| Compound | Symmetry | System | Method | Remark | Result |
|---|---|---|---|---|---|
| SrMgGe | Pnma | P-on-Ge substitution (P_Ge), substituted fraction x = 1/8 | DFT-LDA | - | calculated gap between filled and empty levels 0.000 eV |
| indium antimonide | - | N-on-Sb substitution (N_Sb), substituted fraction x = 1/16 | vdW-DF3-opt1 | - | calculated gap between filled and empty levels 0.000 eV |
| La8PtGe5 | I-4 | Al-on-Ge substitution (Al_Ge) (site 2 of 2), substituted fraction x = 1/10 | optB88-vdW | - | calculated gap between filled and empty levels 0.000 eV |
| HfPtSi | Pnma | Sc substituting for Hf, 1 in 8 | HSE06 hybrid DFT | - | calculated gap between filled and empty levels 0.000 eV |
| MgPbSn2Te4 | P2/m | Sb-on-Pb substitution (Sb_Pb), substituted fraction x = 1/4 | HSE12 | - | calculated gap between filled and empty levels 0.000 eV; largest spin moment on one atom 0.392 μB |
| double perovskite Ba2MgMoO6 | - | Cl-on-O substitution (Cl_O), substituted fraction x = 1/24 | B3LYP | - | calculated gap between filled and empty levels 0.000 eV |
| Sn2GeSi11 | Cm | neutral vacancy on the Si sublattice (V_Si) (site 11 of 11), 42-atom simulation cell | PBEsol0 | doubtful: a hybrid seldom loses a moment, so this one has probably kept a false state from its start | calculated gap between filled and empty levels 0.000 eV; net spin moment of the cell 0.000 μB; largest spin moment on one atom 0.034 μB |
| kesterite Ag2ZnGeSe4 | - | Ga-on-Ge substitution (Ga_Ge), substituted fraction x = 1/5 | GGA-PBEsol | - | calculated gap between filled and empty levels 0.000 eV |